First-principles data

HSE gives the (1 0 0) facet of Cs₂ReO₃Cl₃ (Pnma) (Cs-terminated, with O beneath, from the bulk band edges) an electron affinity of 3.3 eV.